[MACE-MPA-0 (machine-learned potential)] ZrCu5Al7 intermetallic (C2, monoclinic), neutral antisite Cu on the Al sublattice (next to 6 Al and 4 Cu), 26-atom supercell, referenced to the pure elements: defect formation energy = -0.4 eV
[DFT (PBEsol)] Ta2NiSi2 (C2/m), (001) surface, 8.0 Å film: surface energy = 2.7 J/m²
[DFT (r2SCAN)] Sc3Co2Pd intermetallic (P4/mmm, tetragonal), (110) face, 8.9 Å thick layer: work function = 4.0 eV
[DFT (LDA)] LaRh2SbAs (P4/nmm), (100) surface, 4.4 Å film: density of states within about 0.2 eV of the Fermi level = 0.555 states/eV per atom